According to r²SCAN ΔSCF, a Ga atom (neighbours O at 1.82, 1.85, 1.87 and 1.89 Å; nearest metal Ga at 2.90 Å) in amorphous gallium zinc oxide with an atomic Ga:Zn ratio of 5:1 (defect-free quenched configuration #3) (remark: not checked against measurements; a learned potential made the glass) has a core-level Ga 2p binding-energy shift (relative to its element's mean in the defect-free film) of 0.42 eV.

According to HSE06 ΔSCF on r²SCAN geometries, a Ga atom (neighbours O at 1.85, 1.90 and 1.98 Å; H at 1.57 Å; nearest metal Ga at 3.10 Å; 1.57 Å from the defect) at interstitial H (charge -1; as H on metal; nearest metals Ga at 1.6 Å, In at 2.5 Å, In at 2.8 Å, In at 3.0 Å and Ga at 3.2 Å) in amorphous indium gallium oxide with an atomic In:Ga ratio of 2:1 (remark: not checked against measurements; a learned potential made the glass; usually not the lowest form at this charge; without the cell's charged background, about 0.2 eV higher per unit of positive charge) has a core-level Ga 2p binding-energy shift (relative to its element's mean in the defect-free film) of -0.36 eV.

At the HSE06 ΔSCF level, a Ga atom (bonded to 4 O at 1.75 to 1.94 Å; 3.3 Å from the defect's centre; 4.8 Å into the amorphous InGaZnO4 from the interface) at an O vacancy with added H (charge +3; 2.4 Å into the amorphous InGaZnO4 from the interface) in a stack of amorphous InGaZnO₄ with an amorphous SiO₂ overlayer (model #2) (remark: atoms' shifts narrowly missed their lab check; one small model of the interface; includes a wider rearrangement of the stack; an unsure alignment; atoms move off their sites; the passivant doesn't stay bonded at the defect) shows a core-level Ga 2p binding-energy shift (relative to the same atom without the defect) of 0.79 eV.

At the LAK ΔSCF on r²SCAN geometries level, a Ga atom (neighbours O at 1.83, 1.83, 1.83 and 1.93 Å; nearest metal Ga at 2.90 Å; 2.41 Å from the defect) at interstitial H (charge +1; as a hydroxyl; nearest metals Ga at 2.4 Å, Zn at 2.5 Å, Ga at 2.7 Å, Zn at 2.8 Å and In at 2.9 Å) in a-InGaZnO (In:Ga:Zn = 1:1:2) (remark: not checked against measurements; a learned potential made the glass; without the cell's charged background, about 0.2 eV higher per unit of positive charge) shows a core-level Ga 2p binding-energy shift (relative to its element's mean in the defect-free film) of 0.58 eV.

At the PBEsol ΔSCF on HSE06 geometries level, a Ga atom (bonded to 1 H at 1.84 Å and 4 N at 1.98 to 2.04 Å; bonded to the added H; 4.2 Å into the Al0.25Ga0.75N from the interface at the Ga face (0001) of GaN) at interstitial H (charge -1; 4.8 Å into the Al0.25Ga0.75N from the interface at the Ga face (0001) of GaN) in a stack of pseudomorphic Al₀.₂₅Ga₀.₇₅N layer on a GaN(0001) substrate (remark: atoms' shifts narrowly missed their lab check; one small model of the interface; the alloy is an ordered stand-in) shows a core-level Ga 2p binding-energy shift (relative to the same atom without the defect) of -0.67 eV, an initial-state part of the Ga 2p shift (relative to the same atom without the defect) of -0.65 eV and a final-state (screening) part of the Ga 2p shift (relative to the same atom without the defect) of -0.02 eV.

At the r²SCAN ΔSCF on HSE06 geometries level, a Ga atom (bonded to 1 O at 1.84 Å and 3 N at 1.94 Å; bonded to the added O; 1.1 Å into the Al0.25Ga0.75N from the interface at the Ga face (0001) of Al0.25Ga0.75N) at a Ga dangling bond (backed by three N) with added OH (charge 0; 0.3 Å into the amorphous Al2O3 from the interface at the Ga face (0001) of Al0.25Ga0.75N) in a stack of (0001) Al₀.₂₅Ga₀.₇₅N capped with Al₂O₃ (remark: atoms' shifts narrowly missed their lab check; one small model of the interface; the glass has partly ordered) shows a core-level Ga 2p binding-energy shift (relative to the mean line inside the Al0.25Ga0.75N without the defect) of 0.22 eV.

At the HSE06 ΔSCF on r²SCAN geometries level, a Ga atom (neighbours O at 1.82, 1.82 and 1.86 Å; H at 1.58 Å; nearest metal In at 2.90 Å; 1.58 Å from the defect) at an O vacancy holding two H (charge 0; as two H on metals; the missing O was bonded to 2 In and 1 Ga; nearest metals Ga at 2.0 Å, In at 2.0 Å, In at 2.2 Å, Ga at 3.2 Å and Ga at 3.4 Å) in a-InGaZnO (In:Ga:Zn = 3:2:1) (remark: not checked against measurements; a learned potential made the glass) shows a core-level Ga 2p binding-energy shift (relative to its element's mean in the defect-free film) of -0.06 eV.

At the r²SCAN ΔSCF level, a Ga atom (neighbours O at 1.85, 1.92, 1.96, 1.99 and 2.00 Å; nearest metal Zn at 2.85 Å) in amorphous In-Ga-Zn oxide (In:Ga:Zn = 2:1:3) (defect-free, quenched sample 6) (remark: not checked against measurements; a learned potential made the glass) shows a core-level Ga 2p binding-energy shift (relative to its element's mean in the defect-free film) of -0.30 eV.

At the PBEsol ΔSCF on r²SCAN geometries level, Hg at the Ga position (Hg_Ga) in ZB gallium(III) arsenide (charge -1, atom: Ga with 4 As at 2.41 to 2.46 Å, 4.0 Å from the defect) (remark: such values missed their lab check, which had only other elements; one k-point can split like atoms by about 0.3 eV) shows a core-level Ga 2p binding-energy shift (relative to the perfect crystal) of -0.27 eV.

At the r²SCAN ΔSCF level, a vacancy–S defect pair (V_Ga–S_As) in CuAu-I ordered InGaAs₂ in #115 (In and Ga in alternate (001) planes (the real alloy is mostly random), charge -2, atom: Ga with 1 S at 2.35 Å and 3 As at 2.46 to 2.48 Å, 2.4 Å from the defect) (remark: such values missed their lab check, which had only other elements; one k-point can split like atoms by about 0.3 eV) shows a core-level Ga 2p binding-energy shift (relative to the perfect crystal) of -0.17 eV, an initial-state part of the Ga 2p shift (relative to the perfect crystal) of -0.24 eV and a final-state (screening) part of the Ga 2p shift (relative to the perfect crystal) of 0.07 eV.

According to LAK ΔSCF on r²SCAN geometries, a Ga atom (with a share of the trapped electrons; neighbours O at 1.89, 1.93 and 1.94 Å; nearest metal Zn at 2.68 Å; 1.66 Å from the defect) at an O vacancy holding one H (charge -1; as H on metal; the missing O was bonded to 1 In, 1 Ga and 2 Zn; nearest metals Ga at 1.7 Å, Zn at 1.9 Å, Zn at 1.9 Å, In at 2.6 Å and Ga at 3.2 Å) in amorphous In-Ga-Zn oxide (In:Ga:Zn = 4:2:3) (remark: not checked against measurements; a learned potential made the glass; metals trap two of the electrons, and in HSE06 such forms are almost never as stable as charge +1; without the cell's charged background, about 0.2 eV higher per unit of positive charge) has a core-level Ga 2p binding-energy shift (relative to its element's mean in the defect-free film) of -0.21 eV.

According to r²SCAN ΔSCF on HSE06 geometries, a Ga atom (bonded to 1 O at 1.89 Å and 3 N at 1.89 to 1.95 Å; bonded to the added O; 1.5 Å into the GaN from the interface at the N face (000-1) of GaN) at an N dangling bond (backed by three Ga) with O in place of the N (charge 0; 1.1 Å into the GaN from the interface at the N face (000-1) of GaN) in a stack of SiO₂/GaN (polar faces) (remark: atoms' shifts narrowly missed their lab check; one small model of the interface) has a core-level Ga 2p binding-energy shift (relative to the same atom without the defect) of 0.20 eV.

At the HSE06 ΔSCF on r²SCAN geometries level, Li on Ga's site next to S on N's site in wurtzite GaN in P63mc (charge -1, atom: Ga with 3 N at 1.92 to 1.93 Å and 1 S at 2.22 Å, 2.2 Å from the defect) (remark: such values missed their lab check, which had only other elements) shows a core-level Ga 2p binding-energy shift (relative to the perfect crystal) of -0.07 eV.

According to LAK ΔSCF on r²SCAN geometries, a Ga atom (neighbours O at 1.80, 1.91, 1.98, 2.03 and 2.09 Å; nearest metal Ga at 2.99 Å; 2.48 Å from the defect) at interstitial H (charge +1; as a hydroxyl; nearest metals Zn at 2.5 Å, Ga at 2.5 Å, Zn at 2.5 Å, Zn at 2.6 Å and Ga at 2.8 Å) in amorphous Ga-Zn oxide (Ga:Zn = 1:1) (remark: not checked against measurements; a learned potential made the glass; includes a lasting rearrangement of the glass; without the cell's charged background, about 0.2 eV higher per unit of positive charge) has a core-level Ga 2p binding-energy shift (relative to its element's mean in the defect-free film) of 0.42 eV.

According to HSE06 ΔSCF on r²SCAN geometries, a Ga atom (with a share of the trapped electrons; neighbours O at 1.86, 1.92, 2.01 and 2.35 Å; nearest metal In at 2.76 Å; 3.54 Å from the defect) at an O vacancy holding one H (charge -1; as H on metal; the missing O was bonded to 2 In, 1 Ga and 1 Zn; nearest metals In at 2.1 Å, Zn at 2.1 Å, Ga at 2.3 Å, In at 2.9 Å and Ga at 3.4 Å) in amorphous In-Ga-Zn oxide (In:Ga:Zn = 2:3:1) (remark: not checked against measurements; a learned potential made the glass; it may ionize in a larger cell; metals trap two of the electrons, and in HSE06 such forms are almost never as stable as charge +1; without the cell's charged background, about 0.2 eV higher per unit of positive charge) has a core-level Ga 2p binding-energy shift (relative to its element's mean in the defect-free film) of -0.51 eV.

At the r²SCAN ΔSCF level, a Ga atom (with a share of the trapped electrons; neighbours O at 1.83, 1.83 and 1.96 Å; nearest metal In at 2.63 Å; 1.67 Å from the defect) at an O vacancy with one H 3.9 Å away (charge -1; as H on metal; the missing O was bonded to 1 In and 2 Ga; the metals nearest to the vacant site are In at 1.4 Å, Ga at 1.7 Å, Zn at 2.2 Å, Ga at 2.8 Å and Zn at 3.6 Å) in a-InGaZnO (In:Ga:Zn = 1:2:1) (remark: not checked against measurements; a learned potential made the glass; metals trap two of the electrons, and in HSE06 such forms are almost never as stable as charge +1; without the cell's charged background, about 0.2 eV higher per unit of positive charge) shows a core-level Ga 2p binding-energy shift (relative to its element's mean in the defect-free film) of -0.50 eV.

According to r²SCAN ΔSCF on HSE06 geometries, a Ga atom (bonded to 3 N at 1.89 Å; 4.4 Å from the defect's centre; 1.0 Å into the Al0.25Ga0.75N from the interface at the metal face (0001) of Al0.25Ga0.75N) at interstitial H (charge +1; 1.8 Å into the amorphous Si3N4 from the interface at the metal face (0001) of Al0.25Ga0.75N) in a stack of Si₃N₄/Al₀.₂₅Ga₀.₇₅N (polar faces) (remark: atoms' shifts narrowly missed their lab check; one small model of the interface; includes a wider rearrangement of the stack; a bond of the stack has broken) has a core-level Ga 2p binding-energy shift (relative to the same atom without the defect) of 1.19 eV.

At the r²SCAN ΔSCF level, a Ga atom (neighbours O at 1.80, 1.83 and 2.02 Å; H at 1.55 Å; nearest metal In at 2.99 Å; 1.55 Å from the defect) at an O vacancy holding two H (charge 0; as two H on metals; the missing O was bonded to 2 Ga; nearest metals Ga at 1.7 Å, Ga at 1.9 Å, Ga at 2.6 Å, In at 3.4 Å and In at 3.5 Å) in amorphous indium gallium oxide with an atomic In:Ga ratio of 1:2 (remark: not checked against measurements; a learned potential made the glass; includes a lasting rearrangement of the glass) shows a core-level Ga 2p binding-energy shift (relative to its element's mean in the defect-free film) of -0.07 eV.

At the HSE06 ΔSCF on r²SCAN geometries level, a Ga atom (with a share of the trapped electrons; neighbours O at 1.91, 1.93 and 1.97 Å; nearest metal Zn at 2.56 Å; 3.16 Å from the defect) at interstitial H (charge -1; as a hydroxyl; nearest metals Ga at 2.4 Å, Ga at 2.6 Å, Zn at 2.7 Å, Ga at 2.8 Å and In at 3.0 Å) in amorphous In-Ga-Zn oxide (In:Ga:Zn = 1:4:1) (remark: not checked against measurements; a learned potential made the glass; it may ionize in a larger cell; metals trap two of the electrons, and in HSE06 such forms are almost never as stable as charge +1; without the cell's charged background, about 0.2 eV higher per unit of positive charge) shows a core-level Ga 2p binding-energy shift (relative to its element's mean in the defect-free film) of -1.24 eV.

According to r²SCAN ΔSCF, a Ga atom (neighbours O at 1.84, 1.86 and 1.89 Å; H at 1.56 Å; nearest metal Ga at 2.78 Å; 1.56 Å from the defect) at an O vacancy holding one H (charge -1; as H on metal; the missing O was bonded to 3 Ga; nearest metals Ga at 1.2 Å, Ga at 1.8 Å, Ga at 2.8 Å, Ga at 2.9 Å and Zn at 3.5 Å) in amorphous Ga-Zn oxide (Ga:Zn = 2:1) (remark: not checked against measurements; a learned potential made the glass; metals trap two of the electrons; without the cell's charged background, about 0.2 eV higher per unit of positive charge) has a core-level Ga 2p binding-energy shift (relative to its element's mean in the defect-free film) of -0.45 eV.

According to r²SCAN ΔSCF, a Ga atom (neighbours O at 1.82, 1.84, 1.85 and 1.88 Å; nearest metal In at 3.09 Å) in amorphous In-Ga-Zn oxide (In:Ga:Zn = 4:1:1) (defect-free, quenched sample 5) (remark: not checked against measurements; a learned potential made the glass) has a core-level Ga 2p binding-energy shift (relative to its element's mean in the defect-free film) of 0.08 eV.

At the HSE06 ΔSCF on r²SCAN geometries level, a Ga atom (neighbours O at 1.86, 1.86, 1.87 and 1.90 Å; nearest metal Zn at 2.76 Å; 1.98 Å from the defect) at an O vacancy (charge +2; the missing O was bonded to 2 Ga and 1 Zn; nearest metals Ga at 2.0 Å, Zn at 2.5 Å, Zn at 3.1 Å, Ga at 3.2 Å and Zn at 3.4 Å) in a-InGaZnO (In:Ga:Zn = 1:3:6) (remark: not checked against measurements; a learned potential made the glass; includes a lasting rearrangement of the glass; without the cell's charged background, about 0.2 eV higher per unit of positive charge) shows a core-level Ga 2p binding-energy shift (relative to its element's mean in the defect-free film) of 0.63 eV.

According to HSE06 ΔSCF on r²SCAN geometries, Al on Zr's site next to Ga on Hf's site in HfZrO4 in Pc (polar orthorhombic phase, Hf and Zr in alternate (001) planes, charge -2, atom: Ga with 5 O at 1.90 to 2.13 Å, part of the defect) (remark: such values missed their lab check, which had only other elements) has a core-level Ga 2p binding-energy shift (relative to Ga on Hf's site at charge -1) of -0.07 eV.

According to r²SCAN ΔSCF, a Ga atom (with a share of the trapped electrons; neighbours O at 1.89, 1.94 and 1.96 Å; nearest metal Ga at 2.55 Å; 1.41 Å from the defect) at an O vacancy (charge 0; the missing O was bonded to 3 Ga; nearest metals Ga at 1.4 Å, Ga at 1.7 Å, Ga at 2.8 Å, Ga at 3.1 Å and Ga at 3.3 Å) in amorphous indium gallium oxide with an atomic In:Ga ratio of 1:5 (remark: not checked against measurements; a learned potential made the glass; includes a lasting rearrangement of the glass) has a core-level Ga 2p binding-energy shift (relative to its element's mean in the defect-free film) of -0.91 eV.